Within GGA-PBEsol, Cu3In4 in C2/m is found to have an average DOS within approximately ±0.2 eV of the Fermi level of 0.373 states/eV per atom.